Simulation summary

We ran HSE06 on IrN2 (space group P21/c) (+0.5% uniaxial strain along [010]) and found that its calculated minimum direct energy gap is 1.787 eV, its reciprocal of the direction-averaged inverse hole effective mass is 0.380 m₀, its energy relative to the unstrained structure is 0.570 meV atom⁻¹ and its longitudinal stress in uniaxial tension (+) or compression (−) is 4.348 GPa.

We ran r2SCAN on rhombohedral Pb4S2Se3Sn (space group R-3m) (+2% biaxial strain in the (0001) plane) and found that its calculated minimum direct energy gap is 0.467 eV.

We ran HSE06 on Pb4GeS5 (space group I4) and found that its calculated minimum direct energy gap is 1.068 eV.

When cubic Pb6Se8Si (space group F-43m) is calculated with PBEsol, the calculated minimum direct energy gap is 1.656 eV.

We ran LDA on orthorhombic BaO3Ti (space group Amm2) (+4.5% shear strain between [010] and [100]) and found that its calculated minimum direct energy gap is 2.702 eV. Experiment gives unstrained BaO3Ti (P4mm) a smallest direct gap of 3.05 eV (298 K, optical absorption).

When monoclinic NbO6VZn (space group Cm) (+2% uniaxial strain along [100]) is calculated with M08-HX, the calculated minimum direct energy gap is 7.473 eV.

When tetragonal BrHg (space group I4/mmm) (on the lattice of HgCl) is calculated with GW (G0W0@HSE06), the calculated minimum direct energy gap is 4.184 eV.

When orthorhombic GaIn4P6Sc (space group Pmm2) is calculated with Hartree-Fock, the calculated minimum direct energy gap is 7.455 eV.